Simulation summary

NaPb3 (P4/mmm), -1.5% biaxial strain in the (110) plane / DFT-PBEsol (remark: doubtful) / density of electronic states g(E) within roughly 0.2 eV on either side of the Fermi level: 0.509 states/eV per atom / Fermi velocity averaged over the Fermi surface: 5.486 10⁵ m/s / strain-induced change in total energy: 1.761 meV atom⁻¹
orthorhombic WMoCSi (Pmm2, No. 25) / MS2 / theoretical energy gap: 0.00 eV
cubic Na2KVF6 (Fm-3m, No. 225) / DFT-PBEsol / density of electronic states g(E) within roughly 0.2 eV on either side of the Fermi level: 0.748 states/eV per atom / degree of spin polarisation around EF: 100 % / largest single-site spin moment (m_max): 1.801 μB
orthorhombic RbCaBr2I (Pmma, No. 51), [001] axis strained uniaxially by +2.4% / HSE06@PBE / theoretical energy gap: 4.28 eV
Cs3RbF4 (Cmmm), +1.5% uniaxial strain along [100] / r2SCAN+D3(BJ) / theoretical smallest valence-to-conduction band gap at the same k-point: 5.895 eV
monoclinic Ge3SiO8 (C2/m, No. 12) / DFT-PBE / volume per atom: 9.3 A^3/atom
Hf2SnGeO8 (Cmmm), -1.5% biaxial strain in the (010) plane / PET-MAD-S 1.6 (machine-learned potential) / strain-induced change in total energy: 10.92 meV atom⁻¹ / average in-plane normal stress (+ tensile, − compressive): -10.40 GPa
C15 yttrium dialuminide / DFT-PBE / K0: 80 GPa; vs lab value: bulk modulus 80 GPa
rhombohedral Mn2OSe (R-3m, No. 166) / DFT-r2SCAN (remark: doubtful: the gap is so narrow that the bands may be crossed or inverted) / theoretical smallest valence-to-conduction band gap at the same k-point: 0.586 eV
orthorhombic GeTiO4 (Cmmm, No. 65) / GW (G₀W₀@PBEsol) / theoretical energy gap: 2.81 eV
tetragonal molybdenum digermanide, (001) plane strained biaxially by -1% / PET-MAD-S 1.6 (machine-learned potential) (remark: without LO-TO splitting) / ω_max(Γ): 252 1/cm
trigonal BaGaGeH (P3m1, No. 156), (11-20) plane strained biaxially by +4.5% / PET-OMat-S (machine-learned potential) / strain-induced change in total energy: 22.53 meV atom⁻¹ / average in-plane normal stress (+ tensile, − compressive): 3.298 GPa